At the r2SCAN meta-GGA level, S at the Σ13 (431)[-111] symmetric tilt grain boundary in fcc Cu (substituting on the most open Cu site, one solute atom per 0.98 nm²) (remark: this method missed its lab check) shows an energy of the segregated solute minus that of the solute on a substitutional site in bulk Cu of -0.52 eV.